Relaxed structures from a DFT study of these cases:
- an O vacancy with added 2 H near the interface of SiO2 on the polar faces of 4H-SiC
- an O vacancy near the interface of SiO2 on the polar faces of 4H-SiC

They can include metastable forms and reference structures, such as a clean host or a free molecule. Learned potentials proposed many of the starting structures, and made any amorphous part.

A periodic cell (C91H10O62Si120, charge +4), relaxed in r2SCAN:
283
Lattice="11.0972 0 0 -0.4268 11.089 0 -0.8096 0.6209 25.9901" pbc="T T T"
C 4.079 4.638 0.512
C 4.94 1.643 0.643
C 3.192 7.629 0.63
C 7.974 1.04 0.725
C 0.988 5.305 0.722
C 6.172 6.864 0.698
C 8.279 9.039 0.67
C 2.332 10.558 0.743
C 10.864 0.115 0.752
C 1.9 2.385 0.751
C 10.026 3.058 0.775
C 7.048 3.892 0.772
C 9.192 6.069 0.817
C 0.194 8.29 0.791
C 5.321 9.821 0.768
Si 3.635 2.902 1.236
Si 2.768 5.857 1.168
Si 6.611 2.178 1.336
Si 5.758 5.132 1.297
Si 7.866 7.328 1.34
Si 4.896 8.09 1.33
Si 1.907 8.819 1.334
Si 7.046 10.325 1.267
Si 4.046 11.043 1.349
Si 1.474 0.663 1.367
Si 0.62 3.581 1.375
Si 8.749 4.32 1.39
Si -0.213 6.588 1.428
Si 9.992 9.502 1.359
Si 9.645 1.368 1.486
C 2.763 5.844 3.123
C 6.607 2.15 3.227
C 3.631 2.899 3.161
C 5.742 5.112 3.195
C 7.888 7.324 3.227
C 4.891 8.074 3.214
C 1.915 8.806 3.225
C 10.009 9.522 3.247
C 7.045 10.311 3.186
C 4.046 11.036 3.232
C 1.48 0.668 3.251
C 9.614 1.389 3.323
C 0.631 3.61 3.257
C 8.748 4.355 3.263
C -0.211 6.573 3.284
Si 6.181 0.429 3.847
Si 3.195 1.178 3.843
Si 5.322 3.386 3.831
Si 2.351 4.127 3.811
Si 7.451 5.596 3.844
Si 4.46 6.342 3.813
Si 1.508 7.073 3.84
Si 6.604 8.572 3.826
Si 0.223 1.896 3.907
Si 8.31 2.632 3.88
Si 10.457 4.845 3.882
Si 9.593 7.806 3.875
Si 3.617 9.307 3.852
Si 0.629 10.026 3.864
Si 8.738 10.752 3.884
C 5.323 3.379 5.741
C 2.353 4.125 5.732
C 7.453 5.596 5.745
C 4.464 6.342 5.726
C 1.503 7.073 5.746
C 6.6 8.564 5.735
C 6.179 0.416 5.75
C 3.194 1.172 5.756
C 0.211 1.897 5.792
C 8.307 2.63 5.769
C 10.453 4.85 5.771
C 9.595 7.808 5.768
C 3.616 9.303 5.757
C 0.63 10.029 5.77
C 8.734 10.755 5.775
Si 5.739 5.11 6.346
Si 7.875 7.326 6.348
Si 1.491 0.668 6.386
Si 9.59 1.395 6.37
Si 6.595 2.137 6.361
Si 3.622 2.892 6.37
Si 0.65 3.628 6.367
Si 8.738 4.361 6.359
Si 2.772 5.843 6.367
Si -0.206 6.579 6.358
Si 4.893 8.065 6.354
Si 1.915 8.798 6.374
Si 10.02 9.532 6.382
Si 7.024 10.277 6.376
Si 4.045 11.025 6.372
C 5.734 5.109 8.247
C 7.87 7.33 8.241
C 1.488 0.67 8.297
C 9.587 1.391 8.262
C 6.59 2.128 8.263
C 3.621 2.886 8.289
C 0.653 3.628 8.264
C 8.739 4.357 8.255
C 2.768 5.841 8.283
C -0.204 6.584 8.253
C 4.893 8.061 8.269
C 1.913 8.798 8.286
C 10.02 9.537 8.287
C 7.022 10.278 8.289
C 4.042 11.02 8.29
Si 10.047 3.109 8.835
Si 7.001 3.86 8.825
Si 9.172 6.113 8.816
Si 7.881 0.917 8.889
Si 4.89 1.653 8.916
Si 1.918 2.401 8.911
Si 4.042 4.608 8.904
Si 1.061 5.348 8.896
Si 6.171 6.827 8.873
Si 3.193 7.564 8.901
Si 0.203 8.303 8.89
Si 8.306 9.042 8.879
Si 5.314 9.78 8.897
Si 2.338 10.523 8.901
Si -0.653 11.267 8.891
C 10.058 3.099 10.719
C 6.992 3.851 10.697
C 9.171 6.117 10.681
C 7.883 0.917 10.833
C 1.914 2.408 10.845
C 4.043 4.607 10.838
C 1.057 5.345 10.826
C 6.171 6.822 10.793
C 3.193 7.565 10.828
C 0.194 8.301 10.813
C 8.304 9.039 10.802
C 5.311 9.777 10.833
C 2.332 10.524 10.819
C -0.657 11.276 10.816
C 4.887 1.65 10.876
Si 8.738 4.357 11.099
Si 1.486 0.678 11.407
Si 9.594 1.43 11.405
Si 6.611 2.171 11.418
Si 0.613 3.628 11.441
Si 5.773 5.087 11.389
Si 2.767 5.841 11.447
Si -0.251 6.559 11.389
Si 7.888 7.287 11.367
Si 4.901 8.043 11.44
Si 1.902 8.795 11.411
Si 10.012 9.549 11.377
Si 7.025 10.264 11.385
Si 4.026 11 11.444
Si 3.606 2.902 11.488
C 8.745 4.341 12.834
C 1.49 0.674 13.309
C 5.819 5.068 13.301
C -0.279 6.538 13.316
C 7.908 7.259 13.289
C 1.878 8.795 13.31
C 10 9.574 13.319
C 7.021 10.247 13.341
C 6.629 2.174 13.403
C 0.568 3.635 13.423
C 2.782 5.855 13.375
C 4.914 8.031 13.412
C 4.032 10.978 13.435
C 9.583 1.462 13.476
C 3.586 2.916 13.499
Si 6.186 0.425 13.808
Si 7.637 5.43 13.808
Si 9.595 7.805 13.829
Si 8.708 10.804 13.807
Si 8.361 2.9 13.893
Si 10.199 4.8 13.861
Si 4.544 6.274 13.937
Si 1.426 7.065 13.911
Si 6.647 8.462 13.941
Si 0.625 10.034 13.886
Si 3.18 1.154 13.967
Si 0.237 1.898 13.971
Si 5.346 3.408 13.984
Si 3.565 9.194 14.01
Si 2.25 4.2 14.051
C 8.722 4.41 15.169
H 1.279 7.152 15.364
O 9.569 8.002 15.476
O 5.5 3.567 15.648
O 4.756 6.12 15.591
O 6.946 8.436 15.615
O 0.635 10.197 15.566
O 5.779 11.451 15.637
O 3.03 0.961 15.675
O 0.466 1.691 15.668
O 2.014 4.482 15.688
O 3.373 8.978 15.653
O 8.319 10.546 15.856
H 5.309 0.441 16.017
Si 1.532 0.538 16.14
Si 8.418 8.826 16.196
H 8.697 4.452 16.256
Si 5.171 4.875 16.547
Si 7.054 11.23 16.746
H -0.508 2.005 17.062
Si 2.41 5.142 17.111
Si 3.122 8.252 17.081
O 7.878 1.6 17.242
O 2.494 6.763 17.156
O 3.874 4.519 17.477
O 6.263 5.248 17.69
O 8.791 8.859 17.738
O 4.585 8.226 17.77
O 6.404 10.245 17.811
O 1.439 0.454 17.864
O 10.367 1.72 17.977
O 2.11 9.2 17.967
H 0.564 0.948 18.157
O 1.47 4.613 18.328
Si 8.853 2.163 18.452
O 8.772 3.762 18.585
Si 5.71 8.978 18.616
O 9.067 6.445 18.743
Si 8.465 7.917 19.017
Si 1.475 10.244 18.992
O 6.835 7.914 19.051
Si 5.918 5.23 19.298
O 2.874 2.642 19.411
Si 4.423 2.517 19.525
O 5.026 1.077 19.578
O 5.436 3.667 19.636
Si 8.762 5.076 19.564
O 8.379 1.368 19.748
Si 1.767 3.849 19.721
H 4.866 6.134 19.737
O 0.064 10.017 19.684
O 5.009 9.598 19.912
O 2.571 10.694 20.083
O 0.461 3.076 20.237
O 7.272 5.294 20.155
O 9.05 8.612 20.323
Si 4.152 10.818 20.469
O 9.799 4.909 20.762
O 2.433 4.731 20.898
Si -0.991 9.684 20.917
Si 8.739 1.178 21.338
Si -0.515 3.657 21.433
O 9.313 11 21.384
O 9.531 2.509 21.769
O 1.039 6.723 21.769
O 4.525 11.063 21.982
O 7.352 1.037 22.141
O -0.178 9.034 22.117
Si 1.68 5.317 22.251
O 0.476 4.237 22.57
Si 0.204 7.636 22.828
Si 5.651 11.637 23.052
O 9.961 6.806 23.211
O 2.585 5.601 23.527
O 5.263 1.637 23.861
O 8.873 4.447 24.065
O 1.163 7.907 24.086
O 6.14 10.595 24.14
O 4.04 3.706 24.184
O 2.649 1.557 24.334
O 9.803 2.039 24.302
O 5.118 5.975 24.318
O 3.963 8.172 24.256
O 6.699 8.236 24.268
O 2.409 10.105 24.306
O 8.69 10.417 24.297
O 0.011 11.22 24.316
Si 9.59 5.873 24.487
Si 3.71 5.19 24.641
Si 4.064 2.226 24.767
Si 5.348 7.504 24.826
Si 2.478 8.56 24.783
Si 7.312 9.679 24.803
Si 1.514 11.303 24.893
Si 9.652 11.631 24.887
Si 8.827 3.121 25.043
O 7.487 2.114 25.308
O -0.082 5.678 25.278
O 8.53 6.736 25.354
H 1.012 3.018 25.645
H 6.279 4.508 25.668
H -0.634 8.862 25.686
H 4.479 10.448 25.664

A periodic cell (C91H10O62Si120, charge +4), relaxed in r2SCAN:
283
Lattice="11.0972 0 0 -0.4268 11.089 0 -0.8096 0.6209 25.9901" pbc="T T T"
C 4.072 4.636 0.502
C 4.937 1.639 0.644
C 3.188 7.629 0.618
C 10.862 0.114 0.75
C 7.975 1.043 0.714
C 1.896 2.386 0.749
C 0.98 5.298 0.707
C 6.172 6.863 0.693
C 8.281 9.038 0.671
C 2.329 10.561 0.741
C 10.021 3.055 0.772
C 7.041 3.889 0.767
C 9.198 6.063 0.795
C 0.195 8.291 0.787
C 5.317 9.82 0.765
Si 3.631 2.903 1.234
Si 2.767 5.864 1.166
Si 6.6 2.178 1.339
Si 5.748 5.134 1.294
Si 7.859 7.338 1.342
Si 4.89 8.092 1.327
Si 1.908 8.825 1.333
Si 7.039 10.328 1.264
Si 1.469 0.664 1.368
Si 0.61 3.579 1.379
Si 8.742 4.317 1.387
Si -0.215 6.601 1.433
Si 9.988 9.507 1.362
Si 4.04 11.046 1.352
Si 9.642 1.368 1.488
C 2.758 5.844 3.119
C 6.606 2.148 3.226
C 3.628 2.899 3.159
C 5.738 5.111 3.191
C 7.888 7.32 3.223
C 4.888 8.073 3.21
C 1.914 8.806 3.223
C 10.008 9.521 3.246
C 7.045 10.312 3.183
C 4.044 11.035 3.233
C 1.478 0.669 3.251
C 9.611 1.389 3.323
C 0.627 3.611 3.256
C 8.744 4.357 3.257
C -0.213 6.572 3.28
Si 5.316 3.387 3.837
Si 2.347 4.128 3.817
Si 4.456 6.344 3.819
Si 1.506 7.078 3.847
Si 6.598 8.575 3.831
Si 6.176 0.43 3.855
Si 3.191 1.18 3.85
Si 0.218 1.897 3.915
Si 8.306 2.633 3.886
Si 10.451 4.846 3.888
Si 7.445 5.597 3.85
Si 9.588 7.811 3.885
Si 3.613 9.309 3.86
Si 0.626 10.03 3.872
Si 8.734 10.754 3.892
C 5.32 3.379 5.74
C 2.348 4.126 5.732
C 7.449 5.597 5.744
C 4.459 6.343 5.724
C 1.499 7.075 5.746
C 6.596 8.565 5.733
C 6.176 0.416 5.752
C 3.19 1.172 5.757
C 0.207 1.898 5.793
C 8.304 2.631 5.769
C 10.449 4.852 5.77
C 9.591 7.809 5.769
C 3.612 9.303 5.758
C 0.627 10.03 5.771
C 8.731 10.755 5.776
Si 1.488 0.668 6.398
Si 9.587 1.395 6.382
Si 6.593 2.136 6.372
Si 3.619 2.892 6.379
Si 0.646 3.628 6.377
Si 8.735 4.36 6.37
Si 5.737 5.109 6.354
Si 2.768 5.843 6.376
Si -0.209 6.58 6.37
Si 7.871 7.327 6.36
Si 4.89 8.065 6.365
Si 1.912 8.798 6.386
Si 10.018 9.533 6.395
Si 7.022 10.277 6.389
Si 4.042 11.025 6.384
C 5.73 5.112 8.245
C 7.866 7.333 8.243
C 1.482 0.672 8.299
C 9.582 1.392 8.265
C 6.587 2.128 8.264
C 3.616 2.888 8.288
C 0.646 3.63 8.265
C 8.735 4.358 8.255
C 2.762 5.844 8.283
C -0.209 6.587 8.256
C 4.888 8.063 8.269
C 1.907 8.8 8.289
C 10.015 9.54 8.29
C 7.019 10.28 8.292
C 4.037 11.021 8.291
Si 10.041 3.108 8.849
Si 6.996 3.86 8.835
Si 9.167 6.113 8.826
Si 7.878 0.918 8.909
Si 4.887 1.654 8.926
Si 1.912 2.403 8.918
Si 4.037 4.612 8.909
Si 1.056 5.349 8.906
Si 6.167 6.83 8.883
Si 3.188 7.567 8.912
Si 0.197 8.306 8.906
Si 8.303 9.045 8.897
Si 5.311 9.782 8.91
Si 2.333 10.524 8.911
Si -0.66 11.268 8.907
C 10.049 3.095 10.726
C 6.986 3.851 10.697
C 9.164 6.117 10.684
C 7.879 0.919 10.841
C 1.907 2.41 10.843
C 4.039 4.616 10.832
C 1.051 5.347 10.828
C 6.166 6.827 10.794
C 3.185 7.571 10.832
C 0.185 8.306 10.822
C 8.3 9.043 10.807
C 5.31 9.778 10.832
C 2.327 10.527 10.819
C -0.665 11.278 10.827
C 4.883 1.653 10.871
Si 8.731 4.356 11.11
Si 1.476 0.678 11.409
Si 9.585 1.429 11.445
Si 6.608 2.17 11.441
Si 0.601 3.628 11.449
Si 5.771 5.092 11.394
Si -0.259 6.561 11.399
Si 7.884 7.292 11.378
Si 1.892 8.802 11.425
Si 10.003 9.554 11.41
Si 7.022 10.268 11.418
Si 4.029 10.999 11.449
Si 3.604 2.911 11.474
Si 2.761 5.847 11.453
Si 4.895 8.05 11.454
C 8.737 4.338 12.841
C 1.481 0.678 13.316
C 5.813 5.075 13.295
C -0.287 6.54 13.316
C 7.903 7.263 13.287
C 1.868 8.803 13.322
C 9.992 9.585 13.343
C 7.011 10.249 13.332
C 6.621 2.173 13.395
C 0.557 3.632 13.418
C 2.776 5.861 13.373
C 4.905 8.038 13.418
C 4.027 10.98 13.414
C 9.579 1.455 13.511
C 3.581 2.93 13.476
Si 3.185 1.164 13.846
Si 7.632 5.436 13.812
Si 9.588 7.81 13.84
Si 6.181 0.422 13.914
Si 8.348 2.898 13.909
Si 10.187 4.802 13.868
Si 4.542 6.279 13.943
Si 1.415 7.071 13.914
Si 6.645 8.477 13.946
Si 0.616 10.042 13.916
Si 8.676 10.793 13.909
Si 0.235 1.901 14.002
Si 5.354 3.409 13.976
Si 2.232 4.207 14.036
Si 3.558 9.207 14.024
C 8.711 4.42 15.175
H 1.258 7.156 15.365
O 9.561 7.996 15.48
O 5.485 3.576 15.631
O 4.761 6.12 15.589
O 6.95 8.425 15.609
O 0.646 10.227 15.6
O 5.759 11.447 15.575
O 3.025 1.004 15.658
O 0.539 1.722 15.69
O 1.966 4.484 15.663
O 3.343 9.017 15.665
O 8.332 10.543 15.794
H 3.848 0.775 16.129
Si 8.413 8.836 16.201
Si 1.47 0.532 16.289
H 8.689 4.465 16.262
Si 5.157 4.869 16.55
Si 6.932 11.253 16.651
Si 2.379 5.16 17.072
O 2.503 6.764 17.1
Si 3.141 8.255 17.095
O 7.791 1.593 17.213
H -0.487 2.063 17.214
O 3.823 4.501 17.427
O 6.201 5.211 17.734
O 4.619 8.202 17.733
O 8.801 8.831 17.735
O 6.446 10.211 17.761
O 1.774 0.47 17.887
O 10.269 1.663 18.026
O 2.133 9.112 18.043
O 1.443 4.649 18.303
Si 8.773 2.123 18.421
O 8.681 3.731 18.564
Si 5.719 8.993 18.59
O 8.983 6.392 18.74
H 2.303 1.807 18.802
Si 4.54 2.462 18.965
Si 8.45 7.891 19.009
Si 1.516 10.261 18.977
O 6.83 7.935 19.081
O 2.797 2.557 19.247
Si 5.811 5.191 19.347
Si 8.665 5.023 19.553
O 0.085 10.011 19.635
O 5.026 1.111 19.655
O 8.275 1.368 19.747
O 5.141 3.729 19.705
Si 1.735 3.865 19.677
H 4.854 6.215 19.742
O 4.985 9.618 19.862
O 2.568 10.696 20.127
O 0.45 3.077 20.192
O 7.186 5.21 20.181
O 9.106 8.545 20.305
Si 4.158 10.845 20.465
O 9.727 4.857 20.744
Si -0.965 9.668 20.849
O 2.441 4.681 20.866
Si 8.72 1.139 21.294
O 9.289 10.953 21.326
Si -0.546 3.624 21.387
O 1.056 6.694 21.744
O 9.556 2.441 21.756
O 4.551 10.981 21.999
O -0.152 9.034 22.077
O 7.38 1.001 22.184
Si 1.674 5.273 22.213
O 0.451 4.218 22.526
Si 0.225 7.637 22.777
Si 5.652 11.601 23.038
O 9.982 6.809 23.196
O 2.571 5.541 23.508
O 5.259 1.586 23.878
O 8.865 4.457 24.073
O 1.179 7.899 24.052
O 4.097 3.699 24.205
O 6.136 10.582 24.168
O 2.637 1.576 24.347
O 9.8 2.043 24.311
O 5.11 5.98 24.312
O 3.969 8.183 24.254
O 6.717 8.219 24.28
O 2.411 10.114 24.311
O 8.698 10.406 24.305
O 0.011 11.223 24.317
Si 9.6 5.88 24.458
Si 3.708 5.178 24.617
Si 4.075 2.212 24.757
Si 5.348 7.506 24.814
Si 2.477 8.564 24.76
Si 7.315 9.674 24.796
Si 1.513 11.312 24.885
Si 9.649 11.63 24.876
Si 8.822 3.123 25.035
O 7.477 2.119 25.312
O -0.083 5.694 25.28
O 8.561 6.753 25.354
H 1.005 3.019 25.643
H 6.27 4.498 25.663
H -0.633 8.861 25.681
H 4.478 10.451 25.661

A periodic cell (C91H10O62Si120, charge +4), relaxed in r2SCAN:
283
Lattice="11.0972 0 0 -0.4268 11.089 0 -0.8096 0.6209 25.9901" pbc="T T T"
C 4.061 4.628 0.512
C 4.915 1.641 0.648
C 3.175 7.624 0.635
C 8.24 9.047 0.622
C 10.843 0.112 0.747
C 7.958 1.037 0.719
C 0.969 5.302 0.724
C 6.149 6.854 0.694
C 2.311 10.55 0.742
C 1.881 2.378 0.754
C 10.008 3.058 0.777
C 7.031 3.886 0.771
C 9.169 6.066 0.82
C 0.171 8.284 0.786
C 5.305 9.817 0.756
Si 3.614 2.895 1.242
Si 2.752 5.851 1.168
Si 6.593 2.172 1.331
Si 5.74 5.124 1.296
Si 7.844 7.332 1.321
Si 4.879 8.084 1.327
Si 1.885 8.812 1.334
Si 9.962 9.497 1.337
Si 7.027 10.322 1.261
Si 4.026 11.035 1.345
Si 1.454 0.654 1.364
Si 0.604 3.577 1.377
Si 8.731 4.316 1.394
Si -0.233 6.583 1.428
Si 9.627 1.364 1.483
C 2.751 5.831 3.124
C 1.467 0.654 3.25
C 6.595 2.137 3.224
C 3.618 2.886 3.166
C 5.73 5.099 3.194
C 7.874 7.316 3.215
C 4.879 8.062 3.212
C 1.901 8.792 3.225
C 9.99 9.508 3.234
C 7.032 10.299 3.182
C 4.033 11.021 3.229
C 9.602 1.377 3.322
C 0.619 3.598 3.259
C 8.735 4.343 3.265
C -0.224 6.56 3.284
Si 6.17 0.415 3.844
Si 3.183 1.162 3.842
Si 5.312 3.372 3.83
Si 2.34 4.113 3.813
Si 7.44 5.586 3.839
Si 4.449 6.329 3.812
Si 1.495 7.058 3.839
Si 6.592 8.559 3.823
Si 0.211 1.882 3.906
Si 8.298 2.618 3.879
Si 10.445 4.831 3.882
Si 9.579 7.793 3.87
Si 3.604 9.292 3.85
Si 0.613 10.011 3.858
Si 8.726 10.738 3.88
C 6.173 0.395 5.748
C 5.319 3.359 5.741
C 2.347 4.104 5.735
C 7.448 5.577 5.743
C 4.458 6.321 5.727
C 1.497 7.052 5.747
C 6.594 8.543 5.734
C 3.188 1.149 5.757
C 0.206 1.876 5.792
C 8.302 2.61 5.769
C 10.448 4.83 5.771
C 9.588 7.787 5.766
C 3.61 9.281 5.757
C 0.623 10.007 5.767
C 8.728 10.734 5.773
Si 5.736 5.089 6.344
Si 7.87 7.305 6.349
Si 1.486 0.644 6.385
Si 9.585 1.373 6.369
Si 6.591 2.115 6.361
Si 3.618 2.87 6.368
Si 0.645 3.607 6.367
Si 8.733 4.34 6.358
Si 2.768 5.822 6.368
Si -0.212 6.559 6.358
Si 4.889 8.043 6.355
Si 1.91 8.775 6.373
Si 10.015 9.509 6.381
Si 7.019 10.254 6.376
Si 4.041 11.001 6.371
C 5.737 5.082 8.247
C 7.871 7.301 8.244
C 1.489 0.641 8.298
C 9.588 1.364 8.261
C 6.592 2.099 8.263
C 3.623 2.857 8.289
C 0.653 3.601 8.265
C 8.741 4.33 8.257
C 2.768 5.813 8.286
C -0.204 6.557 8.255
C 4.894 8.031 8.272
C 1.914 8.768 8.288
C 10.021 9.508 8.286
C 7.022 10.248 8.288
C 4.043 10.988 8.291
Si 10.049 3.079 8.838
Si 7.004 3.831 8.826
Si 9.174 6.085 8.819
Si 7.885 0.885 8.891
Si 4.894 1.619 8.913
Si 1.919 2.372 8.905
Si 4.046 4.581 8.9
Si 1.062 5.319 8.897
Si 6.173 6.798 8.877
Si 3.196 7.535 8.905
Si 0.205 8.274 8.894
Si 8.307 9.013 8.882
Si 5.317 9.748 8.902
Si 2.341 10.49 8.902
Si -0.653 11.237 8.89
C 10.066 3.062 10.724
C 7.002 3.815 10.697
C 9.18 6.083 10.687
C 7.893 0.877 10.828
C 1.922 2.373 10.843
C 4.055 4.575 10.838
C 1.064 5.311 10.832
C 6.179 6.786 10.804
C 3.201 7.527 10.84
C 0.201 8.267 10.82
C 8.311 9.003 10.799
C 5.321 9.732 10.84
C 2.341 10.483 10.823
C -0.652 11.24 10.814
C 4.898 1.608 10.871
Si 8.748 4.322 11.101
Si 1.488 0.638 11.391
Si 9.6 1.391 11.418
Si 6.626 2.127 11.415
Si 0.621 3.593 11.442
Si 5.787 5.05 11.392
Si 2.774 5.803 11.448
Si -0.242 6.527 11.397
Si 7.899 7.256 11.373
Si 1.909 8.756 11.423
Si 10.014 9.514 11.385
Si 7.036 10.227 11.403
Si 4.043 10.952 11.446
Si 3.623 2.864 11.458
Si 4.909 8.002 11.458
C 8.762 4.303 12.837
C 1.497 0.633 13.299
C 5.835 5.021 13.318
C -0.264 6.5 13.333
C 7.922 7.222 13.294
C 1.89 8.745 13.335
C 10.007 9.54 13.314
C 7.032 10.205 13.325
C 6.653 2.123 13.364
C 0.589 3.596 13.445
C 2.793 5.803 13.385
C 4.05 10.923 13.436
C 9.598 1.417 13.478
C 3.615 2.87 13.483
C 4.925 7.973 13.462
Si 3.198 1.103 13.84
Si 7.659 5.396 13.811
Si 9.608 7.776 13.837
Si 6.212 0.382 13.9
Si 8.375 2.853 13.885
Si 10.21 4.762 13.869
Si 1.438 7.015 13.932
Si 0.626 9.991 13.88
Si 8.706 10.758 13.87
Si 0.247 1.854 13.979
Si 5.393 3.334 13.951
Si 2.284 4.14 14.033
Si 4.548 6.204 13.953
Si 6.671 8.439 13.951
Si 3.575 9.145 14.047
C 8.733 4.369 15.172
H 1.334 7.052 15.406
O 9.586 7.983 15.479
O 6.266 0.395 15.564
O 5.579 3.432 15.647
O 4.697 5.916 15.635
O 6.986 8.418 15.619
O 0.628 10.157 15.552
O 3.018 0.935 15.652
O 0.516 1.667 15.665
O 2.179 4.371 15.722
O 3.358 8.923 15.704
O 8.405 10.554 15.757
H 3.794 0.528 16.073
Si 1.435 0.462 16.245
Si 8.451 8.847 16.191
H 8.719 4.407 16.261
Si 5.241 4.709 16.535
Si 7.048 11.324 16.6
Si 2.434 5.061 17.134
O 7.893 1.658 17.196
H -0.448 2.102 17.204
O 2.79 6.618 17.246
Si 3.184 8.226 17.168
O 3.962 4.045 17.591
O 6.159 5.254 17.748
O 8.854 8.857 17.726
O 6.612 10.243 17.685
O 4.651 8.337 17.836
O 1.257 11.453 17.806
O 10.331 1.849 18.082
O 2.098 9.008 18.084
O 1.461 4.661 18.328
Si 8.812 2.217 18.448
Si 5.805 9.16 18.583
O 8.607 3.823 18.66
O 8.969 6.469 18.793
Si 4.167 2.881 18.908
Si 1.537 10.286 18.935
O 4.902 1.464 19.037
Si 8.485 7.992 19.037
O 6.841 8.017 19.107
Si 5.851 5.525 19.326
O 2.708 2.716 19.452
Si 8.657 5.123 19.632
H 4.761 6.417 19.667
O 0.184 10.028 19.741
O 8.296 1.451 19.762
Si 1.647 3.912 19.772
O 5.151 3.926 19.812
O 5.188 10.034 19.766
O 2.689 10.837 19.924
O 0.293 3.259 20.247
O 7.142 5.377 20.231
Si 4.225 11.255 20.156
O 9.11 8.677 20.319
H 5.559 3.574 20.624
O 2.351 4.821 20.905
O 9.62 5.004 20.889
Si -0.929 9.762 20.907
Si 8.754 1.241 21.32
O 9.344 11.079 21.328
Si -0.617 3.773 21.505
O 5.01 0.541 21.66
O 9.506 2.568 21.813
O 1 6.803 21.794
O 7.419 1.167 22.205
O -0.225 9.111 22.18
Si 1.628 5.394 22.277
O 0.413 4.335 22.612
Si 0.155 7.703 22.857
Si 6.065 0.659 22.951
O 9.924 6.848 23.233
O 2.568 5.628 23.536
O 5.253 1.594 23.942
O 6.069 10.523 23.886
O 8.862 4.451 24.058
O 1.118 7.928 24.122
O 4.012 3.697 24.169
O 2.613 1.556 24.341
O 9.828 2.063 24.316
O 5.101 5.96 24.312
O 3.931 8.15 24.256
O 6.669 8.223 24.265
O 2.402 10.107 24.308
O 8.621 10.472 24.269
O -0.018 11.194 24.324
Si 9.572 5.882 24.49
Si 3.688 5.181 24.642
Si 7.235 9.712 24.723
Si 4.029 2.221 24.777
Si 5.322 7.491 24.824
Si 2.456 8.562 24.791
Si 1.488 11.294 24.891
Si 9.625 11.639 24.879
Si 8.825 3.125 25.043
O 7.496 2.097 25.302
O -0.101 5.677 25.279
O 8.499 6.721 25.359
H 0.995 3.013 25.648
H 4.466 10.447 25.65
H 6.267 4.504 25.666
H -0.649 8.849 25.681
